Simulation summary

Q: What does DFT-r2SCAN give for the (110) surface of Cu2PdPt [Fm-3m, No. 225] (10.5 Å slab)?
A: The density of electronic states g(E) within roughly 0.2 eV on either side of the Fermi level is 1.240 states/eV per atom.

Q: What does DFT-HSE06 give for the (010) surface of GaZn5Ca6 [Cmmm, No. 65] (7.6 Å slab) (remark: doubtful)?
A: The density of electronic states g(E) within roughly 0.2 eV on either side of the Fermi level is 0.643 states/eV per atom.

Q: What does DFT-HSE06 give for the (110) surface of Ag3CuAl3 [I4mm] (8.4 Å film)?
A: The density of electronic states g(E) within roughly 0.2 eV on either side of the Fermi level is 0.238 states/eV per atom.

Task: estimate the HSE12 result for AlInTe3 [R3m, No. 160].
Answer: density of electronic states g(E) within roughly 0.2 eV on either side of the Fermi level 0.122 states/eV per atom

Task: estimate the DFT-HSE06 result for the (100) surface of V2Ta3C5 [C2/m, No. 12] (8.9 Å slab).
Answer: density of electronic states g(E) within roughly 0.2 eV on either side of the Fermi level 0.223 states/eV per atom

Task: estimate the DFT-HSE06 result for a (110)-oriented film of PtIrGe4 (about 8 Å thick, with cobalt in place of the outermost iridium).
Answer: density of electronic states g(E) within roughly 0.2 eV on either side of the Fermi level 0.458 states/eV per atom

Task: estimate the DFT-r2SCAN result for the (10-11) surface of PdCo4 [R-3m, No. 166] (4.4 Å slab).
Answer: density of electronic states g(E) within roughly 0.2 eV on either side of the Fermi level 0.813 states/eV per atom, spin polarization around the Fermi energy -67.35 % and maximum local spin moment 2.147 μB

Task: estimate the DFT-PBEsol result for the (101) surface of RuBaP [P4/nmm, No. 129] (3.7 Å slab).
Answer: density of electronic states g(E) within roughly 0.2 eV on either side of the Fermi level 1.119 states/eV per atom

Task: estimate the DFT-HSE06 result for a (110)-oriented film of Cu5Mg (approx. thickness: 10 Å, orientation: {311} (parent cubic basis)).
Answer: density of electronic states g(E) within roughly 0.2 eV on either side of the Fermi level 0.261 states/eV per atom

Q: What does HISS give for a (010)-oriented film of In2Hf (with a thickness of about 14 Å)?
A: The density of electronic states g(E) within roughly 0.2 eV on either side of the Fermi level is 0.269 states/eV per atom.

Task: estimate the DFT-r2SCAN result for the (100) surface of IrPdGe [P4/nmm] (9.6 Å film).
Answer: density of electronic states g(E) within roughly 0.2 eV on either side of the Fermi level 0.599 states/eV per atom

Task: estimate the DFT-PBEsol result for a (001) film of La8PdSn2 (about 13 Å thick (on the ordered crystal's own axes), with Lu for the outermost La).
Answer: density of electronic states g(E) within roughly 0.2 eV on either side of the Fermi level 1.061 states/eV per atom

Task: estimate the DFT-PBEsol result for the (110) surface of AgCu5 [Amm2] (4.4 Å film).
Answer: density of electronic states g(E) within roughly 0.2 eV on either side of the Fermi level 0.304 states/eV per atom

Q: What does HSE12s+SOC give for the (001) surface of AlPtSc [Pnma, No. 62] (15.0 Å slab)?
A: The density of electronic states g(E) within roughly 0.2 eV on either side of the Fermi level is 0.441 states/eV per atom.

Q: What does r2SCAN+SOC give for the (010) surface of Al2CuAg2 [Imm2, No. 44] (5.6 Å slab)?
A: The density of electronic states g(E) within roughly 0.2 eV on either side of the Fermi level is 0.411 states/eV per atom.

Task: estimate the r2SCAN+D3(BJ)+SOC result for the (010) surface of RhZrAs [Pnma, No. 62] (5.9 Å slab).
Answer: density of electronic states g(E) within roughly 0.2 eV on either side of the Fermi level 0.555 states/eV per atom

Task: estimate the DFT (LDA) result for a 2D sheet of VTaSnS6 [Cm, No. 8] (thickness 1 layer).
Answer: density of electronic states g(E) within roughly 0.2 eV on either side of the Fermi level 0.497 states/eV per atom, spin polarization around the Fermi energy 48.69 % and maximum local spin moment 1.296 μB

Task: estimate the DFT-HSE06 result for a (0001)-oriented film of AgPd2Sc4 (thickness ≈ 15 Å, indices referred to the ordered cell, Zr substituted for the outermost Sc).
Answer: density of electronic states g(E) within roughly 0.2 eV on either side of the Fermi level 0.695 states/eV per atom

Task: estimate the DFT-HSE06 result for the (10-10) surface of AuNi2PtSc4 [R-3m, No. 166] (3.9 Å slab).
Answer: density of electronic states g(E) within roughly 0.2 eV on either side of the Fermi level 0.578 states/eV per atom

Q: What does DFT-r2SCAN give for the (110) surface of Zn3Zr2 [Fdd2, No. 43] (7.7 Å slab)?
A: The density of electronic states g(E) within roughly 0.2 eV on either side of the Fermi level is 0.893 states/eV per atom.

Q: What does vdW-DF2 give for the (110) surface of Fe5CoPt4 [Pmmm] (4.3 Å film)?
A: The density of electronic states g(E) within roughly 0.2 eV on either side of the Fermi level is 1.054 states/eV per atom, the spin polarization around the Fermi energy is -59.00 % and the maximum local spin moment is 3.006 μB.

Task: estimate the DFT-r2SCAN result for the (11-20) surface of Al5Ni2Co2Ru [Cm, No. 8] (8.1 Å slab).
Answer: density of electronic states g(E) within roughly 0.2 eV on either side of the Fermi level 0.375 states/eV per atom, spin polarization around the Fermi energy -9.03 % and maximum local spin moment 1.384 μB

Q: What does DFT-HSE06 give for the (101) surface of PtIrZr4 [P4/mcc, No. 124] (4.2 Å slab)?
A: The density of electronic states g(E) within roughly 0.2 eV on either side of the Fermi level is 0.893 states/eV per atom.

Task: estimate the r2SCAN-L result for Hf2Nb2C3 [C2/m].
Answer: density of electronic states g(E) within roughly 0.2 eV on either side of the Fermi level 0.316 states/eV per atom

Q: What does DFT-r2SCAN give for the (101) surface of Ti6CSb2 [Fm-3m, No. 225] (4.8 Å slab)?
A: The density of electronic states g(E) within roughly 0.2 eV on either side of the Fermi level is 1.132 states/eV per atom.

Q: What does DFT-r2SCAN give for the (10-10) surface of Sn2Pd6Si [P-62m, No. 189] (6.0 Å slab)?
A: The density of electronic states g(E) within roughly 0.2 eV on either side of the Fermi level is 0.314 states/eV per atom.

Q: What does DFT-r2SCAN give for the (001) surface of orthorhombic NiYO3 perovskite (10.3 Å slab)?
A: The density of electronic states g(E) within roughly 0.2 eV on either side of the Fermi level is 0.118 states/eV per atom, the spin polarization around the Fermi energy is 98.95 % and the maximum local spin moment is 0.996 μB.

Q: What does DFT-HSE06 give for Fe2PdNi6 [C2/m]?
A: The density of electronic states g(E) within roughly 0.2 eV on either side of the Fermi level is 0.325 states/eV per atom, the spin polarization around the Fermi energy is -31.79 % and the maximum local spin moment is 3.454 μB.

Task: estimate the DFT-HSE06 result for the (001) surface of Al3Mo5 [I4/mcm, No. 140] (8.8 Å slab).
Answer: density of electronic states g(E) within roughly 0.2 eV on either side of the Fermi level 0.441 states/eV per atom

Q: What does DFT-r2SCAN give for the (010) surface of Mo8W3Nb [Cmmm, No. 65] (9.4 Å slab)?
A: The density of electronic states g(E) within roughly 0.2 eV on either side of the Fermi level is 0.675 states/eV per atom.

Task: estimate the optB88-vdW result for the (010) surface of Pd5Se4 [P21/c, No. 14] (9.2 Å slab).
Answer: density of electronic states g(E) within roughly 0.2 eV on either side of the Fermi level 0.588 states/eV per atom

Task: estimate the DFT (LDA) result for a (001)-oriented film of SnZrMg (thickness ≈ 8 Å, indices referred to the ordered cell, Si substituted for the outermost Sn) (remark: doubtful).
Answer: density of electronic states g(E) within roughly 0.2 eV on either side of the Fermi level 1.255 states/eV per atom